{"compound": "Mg2SnS4", "space_group": "Pnma", "system": "+1.2% uniaxial strain along [010]", "method": "GGA-PBE", "effective mass of electrons [m0]": 0.28}
{"compound": "LiBiTeO₆", "space_group": "Imma", "system": "+1% isotropic strain within the (001) plane", "method": "r2SCAN meta-GGA", "effective mass of electrons [m0]": 0.37}